DFT results

* PtPdSi$_{2}$ (space group Pmn2$_{1}$), cobalt on the palladium site, 25% Co doping: SCAN density of states within about 0.4 eV of the Fermi level 0.248 states/eV per atom
* HfWCN (space group P3m1), sulfur on the nitrogen site, 11.1% S doping: DFT-PBEsol density of states within about 0.4 eV of the Fermi level 0.358 states/eV per atom
* Nb$_{3}$CN$_{2}$ (space group P$\bar{6}$m2), oxygen on the carbon site, 1 out of 4: DFT-PBE density of states within about 0.4 eV of the Fermi level 0.277 states/eV per atom
* TiTe$_{2}$ (space group C2/m): r2SCAN+rVV10 density of states within about 0.4 eV of the Fermi level 0.412 states/eV per atom